* substitutional Ti on the Mo site with an adjacent H adatom in freestanding single-layer 2H-MoS$_{2}$: r2SCAN+rVV10 (remark: the same atoms are lower as another defect; a lower bound, as the guest's own compounds aren't counted; not checked against measurements) energy of formation of the charge-neutral defect in molybdenum-rich conditions, using hcp Ti as the Ti source and H$_{2}$ gas as the H source -0.11 eV, energy of formation of the charge-neutral defect in sulfur-rich conditions, using hcp Ti as the Ti source and H$_{2}$ gas as the H source -2.89 eV